Simulation summary

| Formula | System | Method | Remark | Result |
|---|---|---|---|---|
| amorphous InGaZnO4 of low density (5.53 g/cm³) | Zn atom (bonded to 4 O at 1.93 to 2.04 Å), defect-free, quenched sample 8 | HSE06 on r2SCAN geometries | such values missed their lab check; a learned potential made the glass | ⁶⁷Zn NMR quadrupolar coupling parameter C_Q 18.3 MHz |
| amorphous SiO2 surface with an OH density of 4.1 nm⁻² | reaction C4H11O3Si* + H* → Si(nBu)(OH)3 at a full inhibitor layer of butyltrihydroxysilane (bound by Si(nBu)(OH)3 + H* → SiC4H11O2* + H2O; 2.8 per nm²), 1.45 nm² cell | optB88-vdW//r2SCAN+rVV10 | r2SCAN+rVV10 missed its lab check on layers' densities and losses; one patch of a glass that a learned potential made; the slab has a lower form | energy change of reaction, with the products still adsorbed 1.43 eV; energy change of reaction, with the gaseous product released from the surface 3.10 eV; product desorption energy 1.66 eV |
| clean Ru(0001) | reaction HfCl4 → HfCl3* + Cl* at a full inhibitor layer of trimethylamine (bound by NMe3 → C3H8N* + ½ H2; 3.2 per nm²), less one molecule per cell,, 1.57 nm² cell, gas at 10 Pa | transition-state theory on r2SCAN+rVV10 | not checked against measurements; with estimated vibrations | Arrhenius parameter Ea for the rate constant from the adsorbed state at 250 °C 0.42 eV; log10 of the first-order pre-exponential factor for reaction of the adsorbed species in s⁻¹ at 250 °C 13.1; log10 k_fwd (k_fwd in s⁻¹, adsorbed reactant) at 250 °C 9.1; log10(k_−1/s⁻¹) for the reverse step at 250 °C 10.1; log10 of the forward turnover frequency in s⁻¹ at 250 °C, neglecting the reverse reaction 4.1 |
| bare (-111) surface of monoclinic HfO2 | etch step *HfCl + HCl(g) → *HfCl-Cl + H (on 1 O) (HCl splitting its H-Cl bond; once the site has reacted with 1 HCl), 1.31 nm² cell | r2SCAN+rVV10 | - | change in zero-point energy on adsorption, before reaction 0.03 eV |